| crystal | space group | theory | result |
|---|---|---|---|
| Cs2CaCd2S4 | C2/m | DFT-PBEsol | direction-averaged hole mass mh (harmonic mean) 0.766 m_0; shear modulus (VRH average) 16.48 GPa; polycrystalline Young's modulus (Hill) 41.67 GPa; ν (Hill average) 0.264; longitudinal wave velocity of the polycrystalline aggregate 3.441 km s⁻¹ |
| cesium rubidium nickel oxide CsRbNiO2 | Cmcm, No. 63 | DFT-PBEsol | direction-averaged hole mass mh (harmonic mean) 1.493 m_0; shear modulus (VRH average) 10.98 GPa; polycrystalline Young's modulus (Hill) 28.94 GPa; highest phonon frequency at q = 0 for the cell used in the calculation 835.3 cm⁻¹; largest local magnetic moment (spin contribution) 1.203 Bohr magnetons; Cs2NiO2–Rb2NiO2 mixing energy (I4/mmm endmembers as reference) 6.331 meV/atom |
| BaVPO6 | P312, No. 149 | r2SCAN+D3(BJ) | direction-averaged hole mass mh (harmonic mean) 1.355 m_0 |
| sodium lithium copper sulfide NaLiCu2S2 | Imm2, No. 44 | optB88-vdW | direction-averaged hole mass mh (harmonic mean) 0.209 m_0; NaCuS–LiCuS mixing energy (P63/mmc endmembers as reference) 13.58 meV/atom |